Computed values

formula & system & theory & remark & ΔBE_initial(Hf 4f7/2) vs. substrate peak [eV] \\
\hline
surface-fluorinated ($\bar{1}$11)-oriented monoclinic HfO$_{2}$ (fluorine areal density 18.3 nm⁻²) & surface Hf atom (bonded to 4 F and 4 O; 2.3 Å below the adsorbate-free surface's top heavy atom) beside intact adsorbed AlMe2Cl, surface concentration Γ = 0.76 nm⁻² & r²SCAN ΔSCF on r²SCAN+rVV10 geometries & its lab check passed, but had no case like this; the surface is metastable, as it has a lower form; a bond of the surface opens; less sure for a transition metal in a compound & 0.99 \\